First-principles data

TASK predicts that an O vacancy with added 2 H near the interface of SiO2 on the polar faces of 4H-SiC (depth 0.9 Å in a-SiO2 from interface 1, on Si-face 4H-SiC (0001)) (remark: one site in one model; one charge is only metastable; the passivant doesn't stay bonded at the defect; the same calculation in HSE06 missed its lab check) has a transition level above valence band of 4H-SiC (+4/+2) of -0.99 eV and a transition level above valence band of 4H-SiC (+3/+2) of -2.11 eV.